ZrSnGeSiO8 (space group Pm); WC (remark: doubtful: it includes the strain energy of another functional's geometry); E_mix (ref. Sn2GeSiO8 and Zr2GeSiO8, both Pm) 2.498 meV per atom